DFT results

* single Pd atom on unsupported graphene with a six-carbon hole (one ring) functionalized with F, one per rim atom on all 6 rim atoms: rev-vdW-DF2 on r2SCAN+rVV10 geometries (remark: not checked against measurements) out-of-plane migration barrier through the layer from the landing site 1.86 eV
* one Mg atom on free-standing monolayer 1H-TaS2 with two S vacancies, one in each face and as close as they can be: r2SCAN+rVV10 on rev-vdW-DF2 geometries (remark: not checked against measurements; noisy, as this method makes the sheet falsely magnetic) out-of-plane migration barrier through the layer from the landing site 2.33 eV
* one Ni atom on free-standing monolayer 1H-WS2 with two neighbouring empty S columns: r2SCAN+rVV10 (remark: not checked against measurements) out-of-plane migration barrier through the layer from the landing site 1.87 eV
* single Li atom on defective monolayer h-BN (free-standing, single B vacancy): rev-vdW-DF2 on r2SCAN+rVV10 geometries (remark: not checked against measurements; leaving the opening costs more) out-of-plane migration barrier through the layer from the landing site 1.51 eV
* single Ga atom on free-standing ML 1H-WSe2 with one empty Se column: HSE06+rVV10 on r2SCAN+rVV10 geometries (remark: not checked against measurements) out-of-plane migration barrier through the layer from the landing site 2.20 eV
* Al adatom on a free-standing 1T-PtS2 monolayer containing a single top-layer S vacancy: rev-vdW-DF2 on r2SCAN+rVV10 geometries (remark: not checked against measurements; may not be converged; assumes that the spin changes freely) through-sheet diffusion barrier from above, starting at the landing site 2.23 eV, out-of-plane diffusion barrier across the sheet from the bottom side, from the landing site 0.73 eV
* one K adatom on free-standing monolayer 1T-PtSe2 with one Pt vacancy: RPBE on r2SCAN+rVV10 geometries (remark: not checked against measurements; the highest hop lies on one face, not in the crossing) through-sheet diffusion barrier from above, starting at the landing site 1.30 eV, out-of-plane diffusion barrier across the sheet from the bottom side, from the landing site 1.43 eV
* one Ga atom on free-standing monolayer 1T-HfS2 with one S vacancy in the upper face: rev-vdW-DF2 on r2SCAN+rVV10 geometries (remark: not checked against measurements) through-sheet diffusion barrier from above, starting at the landing site 2.68 eV, out-of-plane diffusion barrier across the sheet from the bottom side, from the landing site 2.44 eV
* atomic hydrogen (one atom) on freestanding 1L 1H-WS2 with one vacancy in the top S sublayer: RPBE-D3(0) on r2SCAN+rVV10 geometries (remark: r2SCAN+rVV10 missed the one such barrier measured; partly strain, at r2SCAN+rVV10's lattice constant) barrier to pass through the sheet from where it lands (from above) 2.22 eV, barrier to pass through the sheet from where it lands (from below) 0.66 eV, relative energy ΔE at the permeation TS (vs. free atom) -0.16 eV, energy relative to ½ H2 (at the transition state for passing through) 2.13 eV
* single Ga adatom on free-standing monolayer h-BN containing a B monovacancy with its 3 edge atoms substituted by O: r2SCAN+rVV10 (remark: not checked against measurements) out-of-plane migration barrier through the layer from the landing site 3.15 eV
* single Na adatom on free-standing monolayer h-BN containing a B monovacancy with its 3 edge atoms substituted by O: rev-vdW-DF2 on r2SCAN+rVV10 geometries (remark: not checked against measurements) out-of-plane migration barrier through the layer from the landing site 3.41 eV
* one Cr atom on free-standing graphene with a six-atom hole (one ring) whose 6 rim atoms each carry one H: rev-vdW-DF2 on r2SCAN+rVV10 geometries (remark: not checked against measurements; assumes that the spin changes freely) out-of-plane migration barrier through the layer from the landing site 1.20 eV